We ran optB88-vdW//rev-vdW-DF2 on CH3O adsorbed on Mo(110) precovered with 6.2 O per nm² (1.12 nm² cell) (remark: the same calculation in rev-vdW-DF2 missed its lab check on clean surfaces) and found that its ΔE_form with CH4, H2O and H2 gases as the energy reference is -0.55 eV and its adsorption energy relative to that on the clean surface (positive = destabilized) is 0.09 eV. When the Ta(CH3)3(NH)Cl2 adsorbate on an ε-TaN(10-11) slab with N termination is calculated with rev-vdW-DF2 (remark: this method missed its lab check; some starts fell apart, so it may be short-lived), the reaction energy of formation from solid tantalum and the gases CH4, HCl, NH3 and H2 is -3.07 eV. We ran HISS on hafnium on the indium site near the interface of a-HfO2 on a-In2O3 (3.0 Å into the amorphous In2O3 from interface 1, at a site bonded to 6 O, Fermi level at the VBM of amorphous In2O3, against hcp Hf and tetragonal In) (remark: one site in one model; a hybrid's energy for a metal is a doubtful reference; not checked against measurements) and found that its E_f (q = +2) is -10.43 eV and its E_f (q = +1) is -9.32 eV. We ran optB88-vdW//rev-vdW-DF2 on CCHCHCHCC adsorbed on RuAl(110) exposing both Al and Ru atoms (remark: the same calculation in rev-vdW-DF2 missed its lab check) and found that its E_form using CH4 gas and H2 gas as references is 6.50 eV. When AlH(Me-amd) adsorbed on Al/Cu-terminated θ-CuAl2(101) (Me-amd: N,N'-dimethylacetamidinate) is calculated with optB88-vdW//rev-vdW-DF2 (remark: the same calculation in rev-vdW-DF2 missed its lab check), the formation energy taking Al(s), CH4(g), NH3(g) and H2(g) as the reference states is 2.35 eV. We ran r2SCAN+rVV10 on an interstitial H atom close to the interface of amorphous HfO2 with single-layer WSe2 (0.4 Å into the monolayer WSe2 from interface 2, bonded to 1 O at charge +1, bonded to 1 Hf at charge -1, Fermi level at the VBM of monolayer WSe2, against H2 molecules) (remark: one site in one model; its depth differs with its charge; not checked against measurements) and found that its E_f (q = +1) is -1.20 eV. When zinc on the hafnium site near the interface of a-HfO2 on a-InGa3Zn2O8 (2.5 Å deep into the amorphous HfO2 from interface 2, 6-fold coordinated by O, Fermi level at a-InGa3Zn2O8 VBM, hcp Zn and hcp Hf as references) is calculated with HISS (remark: one site in one model; a hybrid's energy for a metal is a doubtful reference; not checked against measurements), the E_f (q = -2) is 12.88 eV. When an O vacancy near the interface of orthorhombic Hf0.5Zr0.5O2(100) on amorphous Al2O3 (1.9 Å into the amorphous Al2O3 from interface 2, at a site bonded to 3 Al, Fermi level at the VBM of orthorhombic Hf0.5Zr0.5O2, against O2 molecules) is calculated with DFT-HSE06 (remark: one site in one model; a lower structure may be missing; not checked against measurements), the E_f (q = +2) is -1.24 eV. When Me-amd adsorbed on Ru(10-15) precovered with 3.0 O per nm² (1.35 nm² cell, Me-amd: N,N'-dimethylacetamidinate) is calculated with rev-vdW-DF2 (remark: this method missed its lab check on clean surfaces), the ΔE_form with CH4, NH3 and H2 gases as the energy reference is 2.29 eV and the adsorption energy relative to that on the clean surface (positive = destabilized) is 0.37 eV. When adsorbed SiH3SiH2 on Si-terminated Mo3Si(110) carrying 7.4 pre-adsorbed Br per nm² (surface cell area 1.35 nm²) is calculated with r2SCAN+rVV10//rev-vdW-DF2 (remark: the same calculation in rev-vdW-DF2 missed its lab check on clean surfaces; the layer rearranges into a higher form than its reference, and a lower one may exist; an adsorbed state may be short-lived), the E_form using SiH4 gas and H2 gas as references is 0.14 eV. When interstitial H near the interface of HfO2 on GaN(0001) (3.9 Å into the amorphous HfO2 from interface 1, the Ga face, (0001), of GaN against HfO2, bonded to 1 O at charge +1, bonded to 3 Hf at charge -1, Fermi level at the VBM of GaN, against H2 molecules) is calculated with HISS (remark: one site in one model; its depth differs with its charge; not checked against measurements), the E_f (q = -1) is 3.08 eV. We ran optB88-vdW//rev-vdW-DF2 on atomic H adsorbed on Ru/Si-terminated CsCl-type RuSi(110) precovered with 8.2 Cl per nm² (0.97 nm² cell) (remark: the same calculation in rev-vdW-DF2 missed its lab check on clean surfaces; the surface itself rearranges; the layer rearranges into a lower form than its reference; the search may have missed a lower arrangement of the layer) and found that its formation energy w.r.t. H2 gas is 0.16 eV and its adsorption energy relative to that on the clean surface (positive = destabilized) is 0.35 eV. We ran HSE06 (relaxed in HSE06) on (O2)_i in a-GaZnO (Ga:Zn = 1:2) (mean over positions adjacent to cavities, electron chemical potential at the CBM, measured from O2 gas) (remark: a learned potential made the glass; not checked against measurements, and a related check on crystals missed; without dispersion) and found that its E_f (q = 0) is 0.50 eV, its E_f (q = -1) is -0.25 eV and its E_f (q = -2) is -0.93 eV. When CH3C(CH3)NCCHN adsorbed on CoSi2(110) exposing both Co and Si atoms is calculated with RPBE//rev-vdW-DF2 (remark: the same calculation in rev-vdW-DF2 missed its lab check), the ΔE_form with CH4, NH3 and H2 gases as the energy reference is 6.98 eV. We ran HISS on V_O near the a-ZrO2/a-Al2O3 interface (0.0 Å from interface 1 in a-Al2O3, coordinated by 2 Al and 1 Zr, E_F at the a-ZrO2 VBM, chemical potential referenced to O2 molecules) (remark: one site in one model; not converged with the cell's size; an unsure charge correction; not checked against measurements) and found that its E_f (q = +1) is 1.02 eV. When In on Hf's site near the interface of amorphous HfO2 on amorphous In3GaZn2O8 (2.1 Å into the amorphous HfO2 from interface 1, at a site bonded to 8 O, Fermi level at the VBM of amorphous In3GaZn2O8, against tetragonal In and hcp Hf) is calculated with DFT-r2SCAN (remark: one site in one model; not checked against measurements), the E_f (q = +1) is 7.62 eV, the E_f (q = 0) is 7.78 eV and the E_f (q = -1) is 7.70 eV. We ran optB88-vdW//rev-vdW-DF2 on IrO(CH2CHCH2)/Ir(100) (remark: the same calculation in rev-vdW-DF2 missed its lab check) and found that its formation energy taking Ir(s), CH4(g), H2O(g) and H2(g) as the reference states is 2.41 eV. When Zr(MeCp)(CH3) adsorbed on Si-terminated ZrSi2(021) (axes c < a < b) is calculated with rev-vdW-DF2 (remark: this method missed its lab check), the formation energy E_f with respect to solid zirconium and gaseous CH4 and H2 is 3.91 eV. We ran RPBE//rev-vdW-DF2 on the Rh(C2H4)2 adsorbate on the RhAl(110) slab with mixed Al–Rh termination and a pre-existing adlayer of 5.9 AlCl units per nm² (surface cell area 1.01 nm²) (remark: the same calculation in rev-vdW-DF2 missed its lab check on clean surfaces) and found that its formation energy E_f with respect to solid rhodium and gaseous CH4 and H2 is 4.61 eV and its adsorption energy relative to that on the clean surface (positive = destabilized) is 0.29 eV. When Al(hfac) adsorbed on Rh(100) (hfac: hexafluoroacetylacetonate) is calculated with rev-vdW-DF2 (remark: this method missed its lab check), the reaction energy of formation from solid aluminum and the gases H2O, CH4, HF and H2 is 5.72 eV. We ran DFT-HSE06 on interstitial hydrogen in amorphous indium gallium tin oxide (In:Ga:Sn = 4:1:1) (mean over 3 sites with 1 In + 1 Sn around the site, Fermi level at the conduction band minimum, against ½H2) (remark: a learned potential made the glass; not checked against measurements) and found that its q = -1 formation energy (hydride-only data for q = -1) is 1.63 eV. When SiH2I adsorbed on an IrSi(011) slab (axes b < a < c), Si-terminated and precovered with 8.9 Cl per nm² (surface cell area 1.57 nm²) is calculated with optB88-vdW//rev-vdW-DF2 (remark: the same calculation in rev-vdW-DF2 missed its lab check on clean surfaces), the ΔE_form with SiH4, HI and H2 gases as the energy reference is -2.01 eV. We ran DFT-r2SCAN on O interstitial near the amorphous HfO2/amorphous InGaZn4O7 interface (depth of 1.0 Å in amorphous InGaZn4O7 from interface 2, 2 O neighbor(s) in charge state +2, 2 Hf and 1 Zn neighbor(s) in charge state -2, E_F = E_VBM of a-InGaZn4O7, referenced to molecular O2) (remark: one site in one model; not checked against measurements) and found that its E_f (q = +2) is 0.33 eV and its E_f (q = +1) is 0.77 eV. When an O vacancy near the interface of HfO2 on Ge(001) (4.4 Å into the amorphous HfO2 from interface 2, the lower (001) face of Ge against HfO2, at a site bonded to 3 Hf, Fermi level at the VBM of Ge, against O2 molecules) is calculated with DFT-HSE06 (remark: one site in one model; a lower structure may be missing; not checked against measurements), the E_f (q = +2) is 2.61 eV. We ran DFT-HSE06 on P-vacancy defect near the interface of a pseudomorphically strained In0.5Ga0.5P epilayer on GaAs(001) (3.5 Å into the In0.5Ga0.5P from interface 1, at a site bonded to 2 Ga + 2 In, Fermi level at the VBM of GaAs, against black P) (remark: one site in one model; includes a wider rearrangement of the stack; not converged with the cell's size; not checked against measurements) and found that its E_f (q = -3) is 6.53 eV. We ran HISS on interstitial H near the SiO2/Si0.75Ge0.25(001) interface, with the Si0.75Ge0.25 strained to Si (1.0 Å into the amorphous SiO2 from interface 2, bonded to 1 O at charge +1, bonded to 1 Si at charge -1, Fermi level at the VBM of Si0.75Ge0.25, against H2 molecules) (remark: one site in one model; its rebonding leaves an atom further out short of a bond; not checked against measurements) and found that its E_f (q = 0) is 1.36 eV. When SiClI2 adsorbate on Mo5Si3(110), Si-terminated is calculated with r2SCAN+rVV10//rev-vdW-DF2 (remark: the same calculation in rev-vdW-DF2 missed its lab check), the formation energy with HCl(g), SiH4(g), HI(g) and H2(g) as reference species is -3.72 eV. We ran HISS on interstitial oxygen near the interface between SiO2 and Si(110) (3.2 Å into the amorphous SiO2 from interface 1, bonded to 2 Si at charge 0, bonded to 1 H + 1 Si at charge -2, Fermi level at the VBM of Si, against O2 molecules) (remark: one site in one model; its rebonding leaves an atom further out short of a bond; the defect moves or rebonds away from this site; not converged with the cell's size; not checked against measurements) and found that its E_f (q = -2) is 1.30 eV. We ran RPBE//rev-vdW-DF2 on cyclo[CCHCH2CHCCHCH2CH]* on Pt(111) (remark: the same calculation in rev-vdW-DF2 missed its lab check) and found that its E_form using CH4 gas and H2 gas as references is 10.38 eV. We ran DFT-r2SCAN on O interstitial near the amorphous Al2O3/amorphous SiO2 interface (interface 1, 2.7 Å into a-Al2O3, bonds to 1 Al + 1 Si (q = 0) and to 3 Al (q = -2), Fermi energy at the top of the a-Al2O3 valence band, relative to O2 molecules) (remark: one site in one model; the defect moves or rebonds away from this site; not checked against measurements) and found that its E_f (q = 0) is 1.21 eV. We ran rev-vdW-DF2 on adsorbed SiH3 on Si-terminated NbSi2(10-12) carrying 5.2 pre-adsorbed I per nm² (surface cell area 1.53 nm²) (remark: this method missed its lab check on clean surfaces; the layer rearranges into a higher form than its reference, and a lower one may exist; an adsorbed state may be short-lived) and found that its E_form using SiH4 gas and H2 gas as references is -0.67 eV and its adsorption energy relative to that on the clean surface (positive = destabilized) is 0.24 eV. When O_i near the Al2SiO5/GaN(0001) interface (5.4 Å into the GaN from interface 2, the N face, (000-1), of GaN against Al2SiO5, bonded to 4 Ga at charge +2, bonded to 3 Ga at charge -2, Fermi level at the VBM of GaN, against O2 molecules) is calculated with HISS (remark: one site in one model; not checked against measurements), the E_f (q = 0) is 1.72 eV, the E_f (q = -1) is 5.88 eV and the E_f (q = -2) is 8.42 eV.